Task: estimate the transition-state theory on rev-vdW-DF2//r2SCAN+rVV10 result for the reaction PH3(g) + CH3* → PH2* + CH4(g) (exchange with a surface group; the molecule's H atom bonds to the surface group's C atom, and the rest of the molecule stays on the surface) at a surface Ga atom on otherwise clean GaP(110) (a neighbouring P bears H, 1.25 nm² cell) (remark: not checked against measurements).
Answer: log10 reaction rate (s⁻¹ per free site, from the gas, 1 Torr, 400 °C) -0.9, log10 reaction rate (s⁻¹ per free site, from the gas, 1 Torr, 550 °C) -0.4, log10 reaction rate (s⁻¹ per free site, from the gas, 1 Torr, 700 °C) -0.1, log10 of the first-order rate constant in s⁻¹ for barrier crossing from the adsorbed state at 400 °C 4.1, log10 of the first-order rate constant in s⁻¹ for barrier crossing from the adsorbed state at 550 °C 5.5 and log10 of the first-order rate constant in s⁻¹ for barrier crossing from the adsorbed state at 700 °C 6.5

Task: estimate the transition-state theory on r2SCAN+rVV10 result for the ligand transfer F* + TiCl4 → Cl* + TiFCl3, which hands Cl to a top Zr atom (originally bonded to 6 F) on β-phase ZrF4(-111) (1.80 nm² surface cell) (remark: this method missed its lab check on barriers; a higher saddle may lie on the way; the products lie above the transition state).
Answer: log10 of the rate per empty site in s⁻¹ for gas-phase reactant at 1 Torr crossing the barrier at 150 °C 3.1, log10 of the rate per empty site in s⁻¹ for gas-phase reactant at 1 Torr crossing the barrier at 250 °C 2.6, log10 of the rate per empty site in s⁻¹ for gas-phase reactant at 1 Torr crossing the barrier at 350 °C 2.4, log10 of the first-order rate constant in s⁻¹ for reaction of the adsorbed reactant at 150 °C 9.1, log10 of the first-order rate constant in s⁻¹ for reaction of the adsorbed reactant at 250 °C 9.6 and log10 of the first-order rate constant in s⁻¹ for reaction of the adsorbed reactant at 350 °C 10.0

Q: What does transition-state theory on RPBE//r2SCAN+rVV10 give for the etch step (*O)3SiH + H2O(g) → (*O)2SiH(OH) + *OH (H2O breaking the Si-O back bond) on low-cristobalite SiO2(101) with 4.9 Si-H per square nanometre (1.63 nm² surface cell) (remark: r2SCAN+rVV10 missed its lab check on barriers)?
A: The log10 reaction rate (s⁻¹ per free site, from gas, 1 Torr, 25 °C) is -23.7, the log10 reaction rate (s⁻¹ per free site, from gas, 1 Torr, 250 °C) is -12.6 and the log10 reaction rate (s⁻¹ per free site, from gas, 1 Torr, 600 °C) is -6.5.

Q: What does transition-state theory on HSE06-D3(BJ)//r2SCAN+rVV10 with a ωB97M-V cluster correction give for the etch step (*N)2Si(OH)2 + H2O(g) → (*N)Si(OH)3 + *NH (H2O breaking the Si-N back bond; once the site has reacted with 1 H2O) on β-Si3N4(10-10) with 4.5 NH2 and 4.5 NH per nm² (1.32 nm² cell) (remark: r2SCAN+rVV10 missed its lab check on barriers; a lower path may exist)?
A: The log10 reaction rate (s⁻¹ per free site, from gas, 1 Torr, 25 °C) is -28.8, the log10 reaction rate (s⁻¹ per free site, from gas, 1 Torr, 250 °C) is -15.6, the log10 reaction rate (s⁻¹ per free site, from gas, 1 Torr, 600 °C) is -8.5, the base-10 logarithm of the first-order rate constant in s⁻¹ for reaction of the adsorbed reactant at 25 °C is -28.0, the base-10 logarithm of the first-order rate constant in s⁻¹ for reaction of the adsorbed reactant at 250 °C is -10.9 and the base-10 logarithm of the first-order rate constant in s⁻¹ for reaction of the adsorbed reactant at 600 °C is -1.9.

Task: estimate the transition-state theory on HSE06-D3(BJ)//r2SCAN+rVV10 with a ωB97M-V cluster correction result for the reaction SiHCl3(g) → SiHCl2* + Cl* (dissociative adsorption; SiHCl2 goes to the Ge atom and Cl to the Sn atom) at the two atoms of one dimer (bare Ge and bare Sn) on Ge(001)-(2×1) with all other surface sites capped by H (2.56 nm² surface cell) (remark: r2SCAN+rVV10 missed its lab check on barriers).
Answer: base-10 logarithm of the per-site rate (s⁻¹, per free site) of barrier crossing from the gas at 1 Torr and 300 °C -1.0, base-10 logarithm of the per-site rate (s⁻¹, per free site) of barrier crossing from the gas at 1 Torr and 400 °C -0.7, base-10 logarithm of the per-site rate (s⁻¹, per free site) of barrier crossing from the gas at 1 Torr and 500 °C -0.5, log₁₀ of the first-order rate constant for reaction from the adsorbed state, in s⁻¹, at 300 °C 5.2, log₁₀ of the first-order rate constant for reaction from the adsorbed state, in s⁻¹, at 400 °C 6.1 and log₁₀ of the first-order rate constant for reaction from the adsorbed state, in s⁻¹, at 500 °C 6.8

Task: estimate the transition-state theory on r2SCAN+rVV10 result for the reaction N2H4 → NHNH2* + H* (dissociative adsorption) on uncovered Cu(111) surface (0.88 nm² surface cell) (remark: this method missed its lab check on barriers).
Answer: base-10 logarithm of the per-site rate (s⁻¹, per free site) of barrier crossing from the gas at 1 Torr and 200 °C 0.2, base-10 logarithm of the per-site rate (s⁻¹, per free site) of barrier crossing from the gas at 1 Torr and 300 °C 0.5, base-10 logarithm of the per-site rate (s⁻¹, per free site) of barrier crossing from the gas at 1 Torr and 400 °C 0.7, log₁₀ of the first-order rate constant for reaction from the adsorbed state, in s⁻¹, at 100 °C -1.0, log₁₀ of the first-order rate constant for reaction from the adsorbed state, in s⁻¹, at 200 °C 1.9 and log₁₀ of the first-order rate constant for reaction from the adsorbed state, in s⁻¹, at 300 °C 3.9

Task: estimate the transition-state theory on HSE06-D3(BJ)//r2SCAN+rVV10 result for the reaction O-Ti(NMe2)3* + H2O → O-Ti(NMe2)2(OH)* + HNMe2 (co-reactant's ligand exchange; following O-H* + Ti(NMe2)4 → O-Ti(NMe2)3* + HNMe2; the grafted Ti is bonded to two O and one OH of the surface) on monoclinic ZrO2(001) hydroxylated to 7.5 bridging OH/nm² (1.07 nm² supercell) (remark: r2SCAN+rVV10 missed its lab check on barriers; a higher saddle may lie on the way; a lower path may exist; the barrier may be largely the molecule's release from another site).
Answer: log10 reaction rate (s⁻¹ per free site, from the gas, 1 Torr, 100 °C) -11.9, log10 reaction rate (s⁻¹ per free site, from the gas, 1 Torr, 200 °C) -9.0, log10 reaction rate (s⁻¹ per free site, from the gas, 1 Torr, 300 °C) -7.0, log10 reaction rate (s⁻¹ per free site, from the gas, 1 Torr, 400 °C) -5.6, log10 of the first-order rate constant in s⁻¹ for barrier crossing from the adsorbed state at 100 °C -10.7 and log10 of the first-order rate constant in s⁻¹ for barrier crossing from the adsorbed state at 200 °C -5.7

Task: estimate the transition-state theory on HSE06-D3(BJ)//r2SCAN+rVV10 with a ωB97M-V cluster correction result for the etch step (*Ge)2(*GeH)GeCl + HF(g) → (*Ge)2GeClF + *GeH2 (HF breaking the Ge-Ge dimer bond) on dimerized Ge(100)-(2×1) with one terminal Ge-H bond per dimer atom (1.28 nm² surface cell) (remark: r2SCAN+rVV10 missed its lab check on barriers).
Answer: log10 reaction rate (s⁻¹ per free site, from gas, 1 Torr, 25 °C) -18.5, log10 reaction rate (s⁻¹ per free site, from gas, 1 Torr, 250 °C) -9.1, log10 reaction rate (s⁻¹ per free site, from gas, 1 Torr, 600 °C) -4.1, base-10 logarithm of the first-order rate constant in s⁻¹ for reaction of the adsorbed reactant at 25 °C -13.9, base-10 logarithm of the first-order rate constant in s⁻¹ for reaction of the adsorbed reactant at 250 °C -2.6 and base-10 logarithm of the first-order rate constant in s⁻¹ for reaction of the adsorbed reactant at 600 °C 3.4

Q: What does transition-state theory on r2SCAN+rVV10 give for the reaction O-H* + SiH2Me2 → O-SiHMe2* + H2 (first ligand exchange) on hydroxylated monoclinic HfO2 (-111) with terminal and bridging OH densities of 2.3 and 2.3 nm⁻² respectively (1.31 nm² supercell) (remark: this method missed its lab check on barriers; a higher saddle may lie on the way; other bonds change too)?
A: The log10 reaction rate (s⁻¹ per free site, from the gas, 1 Torr, 100 °C) is 1.0, the log10 reaction rate (s⁻¹ per free site, from the gas, 1 Torr, 200 °C) is 0.9, the log10 reaction rate (s⁻¹ per free site, from the gas, 1 Torr, 300 °C) is 1.0, the log10 reaction rate (s⁻¹ per free site, from the gas, 1 Torr, 400 °C) is 1.0, the log10 of the first-order rate constant in s⁻¹ for barrier crossing from the adsorbed state at 100 °C is 3.6 and the log10 of the first-order rate constant in s⁻¹ for barrier crossing from the adsorbed state at 200 °C is 5.5.

Q: What does transition-state theory on RPBE//r2SCAN+rVV10 give for the etch step NF3(g) → F (on 1 Ga) + NF2 (on 1 Sb) (NF3 breaking its N-F bond) on bare GaSb(110) (1.58 nm² cell) (remark: not checked against measurements)?
A: The log10 reaction rate (s⁻¹ per free site, from gas, 1 Torr, 25 °C) is -3.8, the log10 reaction rate (s⁻¹ per free site, from gas, 1 Torr, 250 °C) is -1.0 and the log10 reaction rate (s⁻¹ per free site, from gas, 1 Torr, 600 °C) is 0.7.

Task: estimate the transition-state theory on ωB97M-V//r2SCAN+rVV10 result for the reaction GeH4(g) + NH2* → NH(GeH3)* + H2(g) (exchange with a surface group; the two bonds swap partners) at a surface Ga atom on otherwise bare GaN(10-10) (next to an H-covered N atom, in-plane cell area 1.32 nm²) (remark: not checked against measurements).
Answer: base-10 logarithm of the per-site rate (s⁻¹, per free site) of barrier crossing from the gas at 1 Torr and 700 °C 1.5, base-10 logarithm of the per-site rate (s⁻¹, per free site) of barrier crossing from the gas at 1 Torr and 900 °C 1.6, base-10 logarithm of the per-site rate (s⁻¹, per free site) of barrier crossing from the gas at 1 Torr and 1100 °C 1.8, log10 of the rate constant in s⁻¹ from an intermediate at 700 °C 7.5, log10 of the rate constant in s⁻¹ from an intermediate at 900 °C 8.4 and log10 of the rate constant in s⁻¹ from an intermediate at 1100 °C 9.1

Task: estimate the transition-state theory on ωB97M-V//r2SCAN+rVV10 result for the etch step *Ti + *OH + HCl(g) → *Ti-Cl + H2O(g) (HCl turning OH into H2O) on hydroxylated anatase TiO2(001), with 4.7 terminal OH per nm² (1.28 nm² cell) (remark: not checked against measurements; the products lie above the transition state).
Answer: log10 of the rate per empty site in s⁻¹ for gas-phase reactant at 1 Torr crossing the barrier at 25 °C -0.6, log10 of the rate per empty site in s⁻¹ for gas-phase reactant at 1 Torr crossing the barrier at 250 °C 0.4, log10 of the rate per empty site in s⁻¹ for gas-phase reactant at 1 Torr crossing the barrier at 600 °C 0.9, log10 of the first-order rate constant in s⁻¹ for reaction of the adsorbed reactant at 25 °C 3.5, log10 of the first-order rate constant in s⁻¹ for reaction of the adsorbed reactant at 250 °C 7.1 and log10 of the first-order rate constant in s⁻¹ for reaction of the adsorbed reactant at 600 °C 8.9

Task: estimate the transition-state theory on RPBE//r2SCAN+rVV10 result for the reaction O-Ga(NMe2)2* + H2O → O-Ga(NMe2)(OH)* + HNMe2 (co-reactant's ligand exchange; following O-H* + Ga(NMe2)3 → O-Ga(NMe2)2* + HNMe2; the grafted Ga is bonded to two O of the surface) on hydroxylated bixbyite In2O3(111), OH_br density = 3.4 nm⁻² (br = bridging) (1.78 nm² surface cell) (remark: r2SCAN+rVV10 missed its lab check on barriers; a higher saddle may lie on the way; the barrier may be largely the molecule's release from another site).
Answer: base-10 logarithm of the per-site rate (s⁻¹, per free site) of barrier crossing from the gas at 1 Torr and 300 °C -4.8, base-10 logarithm of the per-site rate (s⁻¹, per free site) of barrier crossing from the gas at 1 Torr and 400 °C -3.7, log₁₀ of the first-order rate constant for reaction from the adsorbed state, in s⁻¹, at 100 °C -4.9, log₁₀ of the first-order rate constant for reaction from the adsorbed state, in s⁻¹, at 200 °C -1.1, log₁₀ of the first-order rate constant for reaction from the adsorbed state, in s⁻¹, at 300 °C 1.5 and log₁₀ of the first-order rate constant for reaction from the adsorbed state, in s⁻¹, at 400 °C 3.2

Task: estimate the transition-state theory on HSE06-D3(BJ)//r2SCAN+rVV10 result for the reaction WF6 → WF5* + F* (dissociative adsorption) on InAs(110) clean surface (1.57 nm² surface cell) (remark: r2SCAN+rVV10 missed its lab check on barriers).
Answer: base-10 logarithm of the per-site rate (s⁻¹, per free site) of barrier crossing from the gas at 1 Torr and 100 °C -1.1, base-10 logarithm of the per-site rate (s⁻¹, per free site) of barrier crossing from the gas at 1 Torr and 200 °C -0.6, base-10 logarithm of the per-site rate (s⁻¹, per free site) of barrier crossing from the gas at 1 Torr and 300 °C -0.2, base-10 logarithm of the per-site rate (s⁻¹, per free site) of barrier crossing from the gas at 1 Torr and 400 °C 0.1, log₁₀ of the first-order rate constant for reaction from the adsorbed state, in s⁻¹, at 100 °C 2.1 and log₁₀ of the first-order rate constant for reaction from the adsorbed state, in s⁻¹, at 200 °C 4.4

Task: estimate the transition-state theory on rev-vdW-DF2//r2SCAN+rVV10 result for the reaction B2H6(g) → BH3* + BH3* (dissociative adsorption; the two halves go to opposite ends of two neighbouring dimers) at whichever two nearby dimer atoms give the lowest path (bare Si and bare Si) on clean Si(001)-2x1 (2.36 nm² surface cell) (remark: r2SCAN+rVV10 missed its lab check on barriers).
Answer: base-10 logarithm of the per-site rate (s⁻¹, per free site) of barrier crossing from the gas at 1 Torr and 400 °C 4.2, base-10 logarithm of the per-site rate (s⁻¹, per free site) of barrier crossing from the gas at 1 Torr and 600 °C 3.8, base-10 logarithm of the per-site rate (s⁻¹, per free site) of barrier crossing from the gas at 1 Torr and 800 °C 3.6 and base-10 logarithm of the per-site rate (s⁻¹, per free site) of barrier crossing from the gas at 1 Torr and 1000 °C 3.5

Task: estimate the transition-state theory on r2SCAN+rVV10 result for the reaction NH3(g) + C2H5* → NH2* + C2H6(g) (exchange with a surface group; the molecule's H atom bonds to the surface group's C atom, and the rest of the molecule stays on the surface) at a surface In atom on otherwise bare InN(11-20) (next to an H-covered N atom, in-plane cell area 1.40 nm²) (remark: not checked against measurements; the barrier may be largely the molecule's release from another site).
Answer: base-10 logarithm of the per-site rate (s⁻¹, per free site) of barrier crossing from the gas at 1 Torr and 550 °C 1.9, base-10 logarithm of the per-site rate (s⁻¹, per free site) of barrier crossing from the gas at 1 Torr and 700 °C 2.0, log₁₀ of the first-order rate constant for reaction from the adsorbed state, in s⁻¹, at 400 °C 1.0, log₁₀ of the first-order rate constant for reaction from the adsorbed state, in s⁻¹, at 550 °C 3.2 and log₁₀ of the first-order rate constant for reaction from the adsorbed state, in s⁻¹, at 700 °C 4.7